Simulation summary

Crystal	Symmetry	Case	Functional	Sodium vacancy migration energy [eV]
Na$_2$CdS$_2$	Iba2	ion: Na, by: vacancy, directions: 1	r2SCAN (on a learned potential's structures, which DFT didn't relax again where its forces were small, with any size correction from that potential's own relaxations)	0.05
Na$_2$La$_2$SnSe$_5$	C2/m	ion: Na, by: vacancy, directions: 1	r2SCAN+rVV10 (on a learned potential's structures, which DFT didn't relax again where its forces were small, with any size correction from that potential's own relaxations)	0.99
disodium sulfide	P$\bar{6}$2m	ion: Na, by: vacancy, directions: 1	r2SCAN (on a learned potential's structures, which DFT didn't relax again where its forces were small, with any size correction from that potential's own relaxations)	0.13
sodium lutetium tetrafluoride	P1	ion: Na, by: vacancy, directions: 1	r2SCAN (on a learned potential's structures, which DFT didn't relax again where its forces were small, with any size correction from that potential's own relaxations)	0.08